First-principles data

GeLiY (P-62m, no. 189) was studied in DFT (PBEsol), where its incompressibility equals 64 GPa.

Within r²SCAN+rVV10, RaAg2GeS4 (I-42m) is found to have a density of 5.57 g/cc, an E_hull (compound itself excluded from the hull) of -26 meV per atom and a cohesive energy of 3.95 eV/atom.

Ba4Co4Gd2O15Sr2 (Cc, no. 9) was studied in r²SCAN+U, where its ΔEf equals -2.56 eV/atom.

Within DFT (r2SCAN), Ta5Mo11 (P4/mmm) is found to have a volume of 16.3 Å³/atom.

Within DFT (r2SCAN), Nb2VC2 (C2/m) is found to have an incompressibility of 235 GPa.

Within RPBE, As3Se4 (R-3m, no. 166) (face: (0 0 1)) (remark: on (0001)) is found to have an E_pzc from RPBE of -0.39 V and an areal double-layer capacitance Cdl from DFT-RPBE of 12.6 μF/cm².

Within DFT (r2SCAN), a neutral oxygen monovacancy (V_O) in calcium orthotellurate (Ca3TeO6) (R-3, no. 148) is found to have a vacancy-induced Δμ_tot of 0.00 Bohr magnetons.

Within DFT (r2SCAN), PdAl2 (Fm-3m) is found to have an incompressibility of 121 GPa.

Within r²SCAN+rVV10, the (100) surface plane of CdCu2S2Se2Si (C2, no. 5) is found to have a surface energy per unit area of 0.48 J/m2.

Within DFT (r2SCAN), SSb4Sc5 (I4/mmm, no. 139) is found to have an incompressibility of 73 GPa.

The (100) surface of Cu2NiO3 (Pmmn) (slab: large) was studied in DFT (r2SCAN), where its ΔE_H* (r2SCAN) equals -0.861 eV.

C28Nb7OZr21 (P1, no. 1) (nonmagnetic calculation) was studied in DFT (r2SCAN), where its volume equals 12.5 Å³/atom.